compound & space group & case & method & electronic density of states near the Fermi level (within about 0.2 eV) [states/eV per atom] \\
\hline
Nb5Mo & No. 65 & pressure: 16 GPa & PBEsol & 1.079 \\